First-principles data

Crystal, Space group, System, Method, Result, lab value
carbon dioxide (CO2), P42/mnm, at p = 8 GPa, MVS, energy at which optical absorption first reaches 10 per micrometre 8.701 eV; reflectivity at 589 nm 5.871 %; refractive index at 589 nm 1.639; optical constant k at λ = 589 nm 0.000; refractive index at 193 nm 1.849; optical constant k at λ = 193 nm 0.000, "CO2 (cubic) at ambient pressure: refractive index = 1.4 (at 589 nm, solid CO2)"
Ca2CuInO3S, P4/nmm, -, r²SCAN, energy at which optical absorption first reaches 10 per micrometre 3.159 eV; reflectivity at 589 nm 17.08 %; refractive index at 589 nm 2.402; optical constant k at λ = 589 nm 0.113; refractive index at 193 nm 2.527; optical constant k at λ = 193 nm 1.250, -
Pb3CdSe4, Amm2, at p = 2 GPa, HSE06, energy at which optical absorption first reaches 10 per micrometre 1.885 eV; reflectivity at 589 nm 47.77 %; refractive index at 589 nm 5.233; refractive index at 193 nm 1.184; optical constant k at λ = 193 nm 1.975, -
LaAlTa2O8, P2, -, r²SCAN, energy at which optical absorption first reaches 10 per micrometre 4.700 eV; reflectivity at 589 nm 14.11 %; refractive index at 589 nm 2.203; optical constant k at λ = 589 nm 0.000; refractive index at 193 nm 2.211; optical constant k at λ = 193 nm 1.202, -